First-principles data

When an O atom (in ClMoO2; bonded to Mo, and to Ni of the surface) of reacted MoO2Cl2 (split into ClMoO2 (on Ni) and Cl (on Ni)) on clean (111) surface of nickel (coverage 1.20 per nm²) is calculated with r²SCAN+rVV10 (remark: other products may be lower), the bonded O–Mo distance is 1.75 Å, the O–Ni bond length to the surface is 1.99 Å and the height relative to the topmost heavy atom of the surface before adsorption is 2.1 Å.